| Compound | Space group | Case | Theory | Remark | Result |
|---|---|---|---|---|---|
| Au4 Sc1 | I4/m | (001) slab, film thickness 4.0 Å | HSE03 | - | DOS within ~0.2 eV of E<sub>F</sub> 0.467 states/eV per atom |
| Ru4 V5 W1 | P4/mmm | (110) slab, film thickness 4.2 Å | BEEF-vdW | doubtful | DOS within ~0.2 eV of E<sub>F</sub> 1.092 states/eV per atom |
| Co6 Ga5 Ge1 | Cmmm | (010) slab, film thickness 18.1 Å | r2SCAN meta-GGA | - | DOS within ~0.2 eV of E<sub>F</sub> 0.479 states/eV per atom; DOS spin polarization near E<sub>F</sub> 11.93 %; largest local spin magnetic moment μ<sub>spin</sub> 0.966 Bohr magnetons |
| B1 Nb2 Ru6 | Fm-3m | (111) slab, film thickness 13.6 Å | r2SCAN+D3(BJ)-ATM | - | DOS within ~0.2 eV of E<sub>F</sub> 0.876 states/eV per atom |